First-principles data

At the r²SCAN level, the F_Cu–P_Cu defect pair in cubic Cu in Fm-3m, No. 225 (supercell of 108 sites, pair distance 3.93 Å, ideal sites 4.37 Å apart, 2 shared host neighbours) shows a V_rel(pair) − ΣV_rel(isolated defects) of 0.3 Å^3, a max. displacement of a matrix atom of 0.08 angstrom, a Bader charge on F of -0.75 e, a shortest F-Cu interatomic distance of 2.22 angstrom, an off-center displacement of F of 0.47 angstrom and a Bader charge on P of -0.57 e. At the r²SCAN level, the Ti_Mo + H_i defect complex in cubic Mo in Im-3m, No. 229 (108-site supercell, pair separation 1.83 Å, 2 common host neighbors, H coordinated by 3 Mo) shows a V_rel(pair) − ΣV_rel(isolated defects) of -0.2 Å^3, a max. displacement of a matrix atom of 0.07 angstrom, a Bader charge on Ti of 1.22 e, a shortest Ti-Mo interatomic distance of 2.70 angstrom, an off-center displacement of Ti of 0.07 angstrom and a Bader charge on H of -0.57 e. According to r²SCAN, the C-H interstitial pair in cubic Ir in Fm-3m, No. 225 (supercell of 108 sites, pair distance 4.08 Å, 1 shared host neighbour, C with 6 and H with 6 neighbouring Ir) has a V_rel(pair) − ΣV_rel(isolated defects) of 0.2 Å^3, a max. displacement of a matrix atom of 0.12 angstrom, a Bader charge on C of -0.61 e, a shortest C-Ir interatomic distance of 2.01 angstrom, a Bader charge on H of -0.01 e and a shortest H-Ir interatomic distance of 1.79 angstrom. According to r²SCAN, the interstitial H-H pair in hexagonal Ru in P63/mmc, No. 194 (96-site cell, pair separation 2.71 Å, 2 common host neighbours, 6 Ru neighbours for each H) has a V_rel(pair) − ΣV_rel(isolated defects) of -0.1 Å^3, a max. displacement of a matrix atom of 0.06 angstrom, a Bader charge on H of -0.20 e and a shortest H-Ru interatomic distance of 1.93 angstrom. According to r²SCAN, the Ru-F pair (Ru on Al's site and F off-centre on a vacant Al site) in Al in Fm-3m (108-site supercell, 3.42 Å apart, on lattice sites 2.82 Å apart, sharing 1 host neighbour, F beside 3 Al) has a V_rel(pair) − ΣV_rel(isolated defects) of 1.6 Å^3, a max. displacement of a matrix atom of 0.23 angstrom, a Bader charge on Ru of -3.37 e, a shortest Ru-Al interatomic distance of 2.61 angstrom, an off-center displacement of Ru of 0.20 angstrom and a Bader charge on F of -1.05 e. At the r²SCAN level, the C-H pair (interstitial C and interstitial H) in CuAl2 in I4/mcm (θ phase structure, 96-site supercell, 4.55 Å apart, sharing no host neighbours, C beside 4 Al, H beside 2 Al) shows a V_rel(pair) − ΣV_rel(isolated defects) of 0.1 Å^3, a max. displacement of a matrix atom of 0.29 angstrom, a Bader charge on C of -2.62 e, a shortest C-Al interatomic distance of 1.95 angstrom, a Bader charge on H of -0.90 e and a shortest H-Al interatomic distance of 1.64 angstrom.